1. Ti2Ru5GeB2 (P4/mbm): r2SCAN meta-GGA bare plasma frequency ωpl 3.32 eV, RMS Fermi velocity 3.42 ×10⁵ m/s, ρλ 17.1 ×10⁻¹⁶ Ω m², ħω_p,min 2.08 eV, plasma frequency along the direction where it is highest 4.95 eV, resistivity–mean free path product along the best axis 8.69 ×10⁻¹⁶ Ω m²
2. CuAu14Si (Amm2): r2SCAN meta-GGA bare plasma frequency ωpl 5.06 eV, RMS Fermi velocity 7.54 ×10⁵ m/s, ρλ 15.6 ×10⁻¹⁶ Ω m², ħω_p,min 4.83 eV, plasma frequency along the direction where it is highest 5.43 eV, resistivity–mean free path product along the best axis 13.9 ×10⁻¹⁶ Ω m²